[transition-state theory on rev-vdW-DF2//r²SCAN+rVV10] methylated amorphous SiO2 (a model of SiOCH), with 2.8 Si-CH3 and 1.4 OH per nm², reaction [C4H7O2]* + Ru(EtCp)2 → EtCp* + [C4H7O2]Ru(EtCp) (Ru(EtCp)2 = bis(ethylcyclopentadienyl)ruthenium) at a full inhibitor layer of butanoic acid (bound by nPrCOOH + OH* → C4H7O2* + H2O; 0.7 per nm²), 1.45 nm² cell, gas at 10 Pa (remark: not checked against measurements; a higher saddle may lie on the way; from a constrained structure, not a true saddle; one patch of a glass that a learned potential made; the slab may have a lower form; with estimated vibrations): log10 of the rate constant of the reaction from the adsorbed state in s⁻¹ (250 °C) = -14.5